compound & symmetry & functional & remark & heat of formation [eV atom⁻¹] \\
\hline
lanthanum titanium oxide (LaTi$_7$O$_{12}$) & Im$\bar{3}$, No. 204 & PBEsol & - & -2.92 \\
Zr$_3$S$_5$Se & P3m1, No. 156 & SevenNet-l3i5 (machine-learned potential) & doubtful: it includes the strain energy of another functional's geometry & -1.33 \\